DFT results

Crystal, Symmetry, System, Theory, Remark, Result
gaseous InClI⁺, -, "singlet, cation of: chloroiodoindium", ωB97X-D3(BJ), -, In–Cl interatomic distance 2.207 Å; In–I interatomic distance 2.494 Å; Cl–In–I angle 180 °
short-circuited TiN(111)/ZrO2(001)/TiN(111) capacitor with a polar Pca2_1 film and Ti-terminated electrodes, -, "6 cation layers, rock-salt TiN strained to match the film, abrupt interfaces, single domain, polarization referenced to cubic fluorite", PBEsol with a finer k-mesh on r2SCAN+rVV10 geometries, the same calculation in r2SCAN+rVV10 missed its lab check; the film is so thin that its interfaces distort its middle; includes any change in the interface's bonding, change in the interfacial barrier EC − EF on ferroelectric switching (P away from minus toward the electrode) 0.23 eV
β-silicon nitride, -, "Li_Si center, -3 charge state, 1 × 10²⁰ defects per cm³, excluding scattering by free carriers, isotropic average", r2SCAN + T-matrix and Boltzmann transport, this method missed its lab check on dopants that give free carriers; the defect's scattering is probably a little low; this method makes the pure crystal's conductivity far too high, "lattice thermal conductivity (T = 300 K, boundary mean free path Λb = 20 nm) 17.5 W m⁻¹ K⁻¹; lattice thermal conductivity (T = 300 K, boundary mean free path Λb = 100 nm) 34.9 W m⁻¹ K⁻¹; lattice thermal conductivity (T = 300 K, boundary mean free path Λb = 1000 nm) 66.9 W m⁻¹ K⁻¹"
gas-phase reaction Mg(NEtMe)2 → MgH(NEtMe) + MeN=CHMe, -, -, transition-state theory on PBE0-D3(BJ), not checked against measurements; the saddle lies below the separated products, decadic logarithm of k∞ in s⁻¹ at a temperature of 200 °C 0.2; decadic logarithm of k∞ in s⁻¹ at a temperature of 300 °C 2.5; decadic logarithm of k∞ in s⁻¹ at a temperature of 400 °C 4.2
H2O(ads) → OH(ads) + H(ads) on the Mo(111) surface, -, -, harmonic transition-state theory on r2SCAN+rVV10//rev-vdW-DF2, the same calculation in rev-vdW-DF2 missed its lab check on barriers, "log10 of the forward rate coefficient in s⁻¹ at 200 °C 8.5; log10 of the forward rate coefficient in s⁻¹ at 300 °C 9.2; log10 of the forward rate coefficient in s⁻¹ at 400 °C 9.7; base-10 logarithm of the per-site reverse rate constant in s⁻¹ at 300 °C and unit coverages -1.5; log10 γ at 300 °C, γ = reaction probability per gas-surface collision 0.0"
B20 cobalt monosilicide, -, Sn_Si center, DFT-PBEsol, not checked against measurements, "formation energy relative to the unstrained crystal at -1.5% hydrostatic volume strain 220 meV; formation energy relative to the unstrained crystal at +1.5% hydrostatic volume strain -212 meV; change in defect formation energy at -2% biaxial strain in the (001) plane 375 meV; change in defect formation energy at +2% biaxial strain in the (001) plane -329 meV; strain-induced shift in formation energy, uniaxial stress along [100], ε = -1% 65 meV; strain-induced shift in formation energy, uniaxial stress along [100], ε = +1% -61 meV"
C in hcp Ru at the symmetric tilt grain boundary with boundary plane (10-13) and rotation axis [1-210], -, area per solute atom of 0.67 nm², RPBE, the same calculation in r2SCAN missed its lab check, "solute binding energy at the most stable site relative to an interstitial site in bulk Ru, negative if bound -1.19 eV"
LiRuGa2, Fm-3m, -, DFT-PBEsol, not checked against measurements, "ρ₀ × λ, isotropic constant electron mean free path 8.62 ×10⁻¹⁶ Ω m²"
zinc-blende silicon carbide, -, "Y_C center, charge state +3, off-center Y, free-carrier scattering neglected, defect concentration 1×10²⁰ cm⁻³, 300 K, RTA", r2SCAN + T-matrix and Boltzmann transport, this method missed its lab check on dopants that give free carriers; the defect's scattering is probably a little low; may not be converged in the phonon mesh, vibrational frequency below which modes carry 50% of the phonon heat flux 1.7 THz; phonon mean-free-path threshold below which 50% of heat conduction occurs 2500 nm
h-boron nitride, P6_3/mmc, Ta_B center, r2SCAN+rVV10 with HSE06 band edges, "spin-orbit coupling matters here, and is left out; less sure for a partly filled d or f shell; a charge may not be stable; the host's gap may be too narrow", charge-state transition level (−1/−2) referenced to the VBM 5.23 eV; charge-state transition level (−1/−2) under the CBM 0.28 eV
a-Ga-Zn-O (cation ratio Ga:Zn = 5:1), -, "O atom (neighbours Ga at 1.80 Å (which has 3 O), Ga at 1.82 Å (4 O), Zn at 2.08 Å (5 O); 3.03 Å from the defect) at an O vacancy (charge +1; the missing O was bonded to 2 Ga and 1 Zn; nearest metals Ga at 1.9 Å, Ga at 1.9 Å, Zn at 2.6 Å, Ga at 3.1 Å and Ga at 3.3 Å)", LAK on r2SCAN geometries, a learned potential made the glass; this form is never the stable one in HSE06, s contribution to the local spin moment in the PAW sphere 0.002 electrons; p-orbital spin population in the atom's PAW sphere 0.064 electrons
a-In-Ga-Zn-O (In:Ga:Zn = 2:1:1) containing an H_i defect, -, "171-atom cell, configuration 2", HISS, "a learned potential made the glass; the activation energy is too high, to judge by measurements", "long-range diffusion barrier relative to the most stable site, q = +1 1.24 eV"
cubic scandia, -, B_i center, DD-RSH-CAM, -, minimum B–O interatomic distance in charge state +3 1.47 Å; minimum B–O interatomic distance in charge state +1 1.38 Å; minimum B–O interatomic distance in charge state 0 1.45 Å; minimum B–O interatomic distance in charge state -1 1.50 Å
an isolated pair of neutral S and Xe atoms, -, "lowest electronic state found, positive if the Xe end is positive", scalar-relativistic r2SCAN, -, electric dipole moment μ(r = 0.6 Å) 1.06 D; electric dipole moment μ(r = 0.7 Å) 1.38 D; electric dipole moment μ(r = 0.8 Å) 2.52 D; electric dipole moment μ(r = 0.9 Å) 2.72 D; electric dipole moment μ(r = 1 Å) 0.54 D; electric dipole moment μ(r = 1.1 Å) 0.15 D
TiC, Fm-3m, Cu migration by the interstitial mechanism, DFT-r2SCAN, -, "Q_Bader(Cu), lowest-energy state -0.49 e; μ(Cu) in the lowest-energy state 0.0 μB; relaxation volume in the lowest-energy state 16.4 Å3; nearest copper-carbon separation in the lowest-energy state 1.99 Å; nearest copper-titanium separation in the lowest-energy state 2.36 Å"
amorphous In-Ga-Zn oxide (In:Ga:Zn = 1:2:1), -, "O atom (bonded to 2 Ga and 1 Zn at 1.84 to 1.95 Å), defect-free, quenched sample 1", DFT-r2SCAN, such values missed their lab check; a learned potential made the glass, ¹⁷O quadrupolar coupling constant C_Q 4.99 MHz; asymmetry ηQ of the quadrupole coupling tensor 0.57